Computed values

BaSnTeS in P4/nmm, tetragonal by r2SCAN+rVV10 with independent particles and HSE06's gap → independent-particle electronic dielectric constant 17.59, polarization anisotropy of the absorption onset 0.32 eV, photovoltaic efficiency limit for an absorber thickness of 500 nm 31.1 %, α at λ = 589 nm 70.56 per μm
LiTaMoO₆ in R3, rhombohedral by r2SCAN with independent particles and G0W0's gap → independent-particle electronic dielectric constant 5.05, Abbe number 19.9, polarization anisotropy of the absorption onset 0.00 eV, photovoltaic efficiency limit for an absorber thickness of 500 nm 0.0 %, α at λ = 285 nm 2.81 per μm
cubic stannous tungstate by r2SCAN+rVV10 with independent particles and HSE06's gap → independent-particle electronic dielectric constant 4.47, Abbe number 23.7, polarization anisotropy of the absorption onset 0.00 eV, α at λ = 589 nm 0.00 per μm
Cs3Ag3Sb2 in R-3m, gap: HSE06, wavelength: 589, thickness: 500 by PBE with independent particles and HSE06's gap → independent-particle electronic dielectric constant 7.41
RaGe2Br6 in R32 by r2SCAN+rVV10 with independent particles and r2SCAN+rVV10's gap → independent-particle electronic dielectric constant 6.60, polarization anisotropy of the absorption onset 0.01 eV
CuMgAsSe₄ in I4̄, tetragonal by r2SCAN+rVV10 with independent particles and HSE06's gap → independent-particle electronic dielectric constant 9.40, polarization anisotropy of the absorption onset 0.06 eV, α at λ = 589 nm 43.56 per μm
Ba₃Ti₃O₆(BO₃)₂ in P6̄2m, hexagonal by r2SCAN with independent particles and HSE06's gap → independent-particle electronic dielectric constant 4.20, Abbe number 23.8, polarization anisotropy of the absorption onset 0.34 eV, α at λ = 589 nm 0.00 per μm
LiAgGe₂Te₃ in R3m, rhombohedral, gap: HSE06, wavelength: 589, thickness: 500 by r2SCAN+rVV10 with independent particles and HSE06's gap → independent-particle electronic dielectric constant 24.12
K₂P₃ in Fmmm, orthorhombic by r2SCAN+rVV10 with independent particles and r2SCAN+rVV10's gap → independent-particle electronic dielectric constant 6.95, polarization anisotropy of the absorption onset 0.44 eV
As₈O₁₁ in P1̄, triclinic by r2SCAN with independent particles and G0W0's gap → independent-particle electronic dielectric constant 3.58, Abbe number 29.4, polarization anisotropy of the absorption onset 0.10 eV, α at λ = 230 nm 20.71 per μm
Ge₂AsS₂ in C2/m, monoclinic by an independent-particle absorption spectrum (r2SCAN+D4, shifted to HSE06's gap) → independent-particle electronic dielectric constant 7.55, long-wavelength birefringence in the independent-particle approximation 0.247, long-wavelength refractive index (IPA) 2.75, computed energy of the absorption threshold above the fundamental gap 0.71 eV
In₂ZrOF₄ in Pnma, orthorhombic by r2SCAN+rVV10 with independent particles and HSE06's gap → independent-particle electronic dielectric constant 4.14, Abbe number 6.7, polarization anisotropy of the absorption onset 0.43 eV, photovoltaic efficiency limit for an absorber thickness of 500 nm 5.9 %, α at λ = 589 nm 0.00 per μm